DFT results

BaNb7O9 (P4/mmm)
functional: r2SCAN meta-GGA
Ba c-axis RMS displacement at 298 K: 0.077 angstrom
rms vibrational amplitude of barium in a direction perpendicular to c at 298 K: 0.083 angstrom
Nb c-axis RMS displacement at 298 K: 0.055 angstrom
rms vibrational amplitude of niobium in a direction perpendicular to c at 298 K: 0.051 angstrom
O c-axis RMS displacement at 298 K: 0.067 angstrom
rms vibrational amplitude of oxygen in a direction perpendicular to c at 298 K: 0.071 angstrom

RbBa₂BiO₅ (Immm, orthorhombic)
functional: r2SCAN meta-GGA
root-mean-square displacement of rubidium atoms along a at 298 K: 0.179 angstrom
rms displacement u_rms of Rb along [010] at T = 298 K: 0.152 angstrom
Rb c-axis RMS displacement at 298 K: 0.134 angstrom
root-mean-square displacement of barium atoms along a at 298 K: 0.089 angstrom
rms displacement u_rms of Ba along [010] at T = 298 K: 0.085 angstrom
Ba c-axis RMS displacement at 298 K: 0.076 angstrom

Ag₂BeSnSe₄ (I4̄2m, tetragonal)
functional: r2SCAN+rVV10
Ag c-axis RMS displacement at 298 K: 0.153 angstrom
rms vibrational amplitude of silver in a direction perpendicular to c at 298 K: 0.211 angstrom
Be c-axis RMS displacement at 298 K: 0.132 angstrom
rms vibrational amplitude of beryllium in a direction perpendicular to c at 298 K: 0.119 angstrom
Sn c-axis RMS displacement at 298 K: 0.119 angstrom
rms vibrational amplitude of tin in a direction perpendicular to c at 298 K: 0.106 angstrom

Nd(OH)3 (P63/m)
functional: r2SCAN meta-GGA
Nd c-axis RMS displacement at 298 K: 0.071 angstrom
rms vibrational amplitude of neodymium in a direction perpendicular to c at 298 K: 0.082 angstrom
O c-axis RMS displacement at 298 K: 0.106 angstrom
rms vibrational amplitude of oxygen in a direction perpendicular to c at 298 K: 0.100 angstrom
H c-axis RMS displacement at 298 K: 0.254 angstrom
rms vibrational amplitude of hydrogen in a direction perpendicular to c at 298 K: 0.162 angstrom

SiP₂O₇ (P2₁/c, monoclinic)
functional: r2SCAN meta-GGA
root-mean-square displacement of oxygen atoms along a at 298 K: 0.070 angstrom
rms displacement u_rms of O along [010] at T = 298 K: 0.069 angstrom
O c-axis RMS displacement at 298 K: 0.071 angstrom

ordered WSe₀.₅S₁.₅ (Pm, monoclinic)
functional: r2SCAN+rVV10
root-mean-square displacement of sulfur atoms along a at 298 K: 0.070 angstrom
rms displacement u_rms of S along [010] at T = 298 K: 0.070 angstrom
S c-axis RMS displacement at 298 K: 0.079 angstrom

CuNiAuO₄ (Imma, orthorhombic)
functional: r2SCAN+U
root-mean-square displacement of copper atoms along a at 298 K: 0.094 angstrom
rms displacement u_rms of Cu along [010] at T = 298 K: 0.089 angstrom
Cu c-axis RMS displacement at 298 K: 0.087 angstrom
root-mean-square displacement of nickel atoms along a at 298 K: 0.071 angstrom
rms displacement u_rms of Ni along [010] at T = 298 K: 0.071 angstrom
Ni c-axis RMS displacement at 298 K: 0.073 angstrom

ordered In₀.₅Al₀.₅CrO₃ (R3, rhombohedral)
functional: r2SCAN+U
O c-axis RMS displacement at 298 K: 0.067 angstrom
rms vibrational amplitude of oxygen in a direction perpendicular to c at 298 K: 0.063 angstrom

Mn₃Cr₃O₈ (C2/m, monoclinic)
functional: r2SCAN+U
root-mean-square displacement of oxygen atoms along a at 298 K: 0.073 angstrom
rms displacement u_rms of O along [010] at T = 298 K: 0.071 angstrom
O c-axis RMS displacement at 298 K: 0.071 angstrom

Ba₃MgRhO₆ (R3̄c, rhombohedral)
functional: r2SCAN meta-GGA
O c-axis RMS displacement at 298 K: 0.086 angstrom
rms vibrational amplitude of oxygen in a direction perpendicular to c at 298 K: 0.090 angstrom

BaTm2ZnO5 (Pnma)
functional: r2SCAN meta-GGA
root-mean-square displacement of zinc atoms along a at 298 K: 0.073 angstrom
rms displacement u_rms of Zn along [010] at T = 298 K: 0.072 angstrom
Zn c-axis RMS displacement at 298 K: 0.064 angstrom
root-mean-square displacement of oxygen atoms along a at 298 K: 0.079 angstrom
rms displacement u_rms of O along [010] at T = 298 K: 0.080 angstrom
O c-axis RMS displacement at 298 K: 0.082 angstrom

Na₂PdC₂ (P3̄m1, trigonal)
functional: r2SCAN meta-GGA
Na c-axis RMS displacement at 298 K: 0.177 angstrom
rms vibrational amplitude of sodium in a direction perpendicular to c at 298 K: 0.150 angstrom
Pd c-axis RMS displacement at 298 K: 0.080 angstrom
rms vibrational amplitude of palladium in a direction perpendicular to c at 298 K: 0.145 angstrom
C c-axis RMS displacement at 298 K: 0.084 angstrom
rms vibrational amplitude of carbon in a direction perpendicular to c at 298 K: 0.139 angstrom

YCuS₂ (P2/m, monoclinic)
functional: r2SCAN meta-GGA
root-mean-square displacement of yttrium atoms along a at 298 K: 0.094 angstrom
rms displacement u_rms of Y along [010] at T = 298 K: 0.076 angstrom
Y c-axis RMS displacement at 298 K: 0.080 angstrom
root-mean-square displacement of copper atoms along a at 298 K: 0.100 angstrom
rms displacement u_rms of Cu along [010] at T = 298 K: 0.114 angstrom
Cu c-axis RMS displacement at 298 K: 0.139 angstrom

Na2Tm2B2TeO10 (P21/c)
functional: r2SCAN meta-GGA
root-mean-square displacement of oxygen atoms along a at 298 K: 0.084 angstrom
rms displacement u_rms of O along [010] at T = 298 K: 0.089 angstrom
O c-axis RMS displacement at 298 K: 0.082 angstrom

CoSF (P2/m, monoclinic)
functional: r2SCAN meta-GGA
root-mean-square displacement of cobalt atoms along a at 298 K: 0.084 angstrom
rms displacement u_rms of Co along [010] at T = 298 K: 0.070 angstrom
Co c-axis RMS displacement at 298 K: 0.080 angstrom
root-mean-square displacement of sulfur atoms along a at 298 K: 0.070 angstrom
rms displacement u_rms of S along [010] at T = 298 K: 0.069 angstrom
S c-axis RMS displacement at 298 K: 0.076 angstrom

Li₃SrMnN₃ (R3̄, rhombohedral)
functional: r2SCAN meta-GGA
N c-axis RMS displacement at 298 K: 0.086 angstrom
rms vibrational amplitude of nitrogen in a direction perpendicular to c at 298 K: 0.078 angstrom

Ca(N₃)₂·2H₂O (P2₁/c, monoclinic)
functional: r2SCAN+rVV10
root-mean-square displacement of nitrogen atoms along a at 298 K: 0.111 angstrom
rms displacement u_rms of N along [010] at T = 298 K: 0.124 angstrom
N c-axis RMS displacement at 298 K: 0.141 angstrom
root-mean-square displacement of hydrogen atoms along a at 298 K: 0.160 angstrom
rms displacement u_rms of H along [010] at T = 298 K: 0.169 angstrom
H c-axis RMS displacement at 298 K: 0.164 angstrom

Ac₂GeCl₂ (P3̄m1, trigonal)
functional: r2SCAN+rVV10
Ac c-axis RMS displacement at 298 K: 0.093 angstrom
rms vibrational amplitude of actinium in a direction perpendicular to c at 298 K: 0.088 angstrom
Ge c-axis RMS displacement at 298 K: 0.093 angstrom
rms vibrational amplitude of germanium in a direction perpendicular to c at 298 K: 0.087 angstrom
Cl c-axis RMS displacement at 298 K: 0.113 angstrom
rms vibrational amplitude of chlorine in a direction perpendicular to c at 298 K: 0.111 angstrom

BaGa₂B₂O₇ (Cmcm, orthorhombic)
functional: r2SCAN meta-GGA
root-mean-square displacement of barium atoms along a at 298 K: 0.099 angstrom
rms displacement u_rms of Ba along [010] at T = 298 K: 0.075 angstrom
Ba c-axis RMS displacement at 298 K: 0.100 angstrom
root-mean-square displacement of gallium atoms along a at 298 K: 0.072 angstrom
rms displacement u_rms of Ga along [010] at T = 298 K: 0.079 angstrom
Ga c-axis RMS displacement at 298 K: 0.087 angstrom

LuTa₃O₉ (Pnma, orthorhombic)
functional: r2SCAN meta-GGA
root-mean-square displacement of lutetium atoms along a at 298 K: 0.061 angstrom
rms displacement u_rms of Lu along [010] at T = 298 K: 0.067 angstrom
Lu c-axis RMS displacement at 298 K: 0.073 angstrom
root-mean-square displacement of tantalum atoms along a at 298 K: 0.052 angstrom
rms displacement u_rms of Ta along [010] at T = 298 K: 0.055 angstrom
Ta c-axis RMS displacement at 298 K: 0.055 angstrom

ordered CuBSe₀.₅S₁.₅ (C2, monoclinic)
functional: r2SCAN meta-GGA
root-mean-square displacement of selenium atoms along a at 298 K: 0.076 angstrom
rms displacement u_rms of Se along [010] at T = 298 K: 0.068 angstrom
Se c-axis RMS displacement at 298 K: 0.068 angstrom
root-mean-square displacement of sulfur atoms along a at 298 K: 0.070 angstrom
rms displacement u_rms of S along [010] at T = 298 K: 0.069 angstrom
S c-axis RMS displacement at 298 K: 0.070 angstrom

MnCrF₄ (P2₁/c, monoclinic)
functional: r2SCAN+U
root-mean-square displacement of manganese atoms along a at 298 K: 0.093 angstrom
rms displacement u_rms of Mn along [010] at T = 298 K: 0.100 angstrom
Mn c-axis RMS displacement at 298 K: 0.099 angstrom
root-mean-square displacement of chromium atoms along a at 298 K: 0.090 angstrom
rms displacement u_rms of Cr along [010] at T = 298 K: 0.102 angstrom
Cr c-axis RMS displacement at 298 K: 0.102 angstrom

MgAu₂F₈ (P2₁/c, monoclinic)
functional: r2SCAN meta-GGA
root-mean-square displacement of fluorine atoms along a at 298 K: 0.128 angstrom
rms displacement u_rms of F along [010] at T = 298 K: 0.159 angstrom
F c-axis RMS displacement at 298 K: 0.126 angstrom

Ca₄Nb₂O₉ (P2₁/c, monoclinic)
functional: r2SCAN meta-GGA
root-mean-square displacement of oxygen atoms along a at 298 K: 0.090 angstrom
rms displacement u_rms of O along [010] at T = 298 K: 0.086 angstrom
O c-axis RMS displacement at 298 K: 0.091 angstrom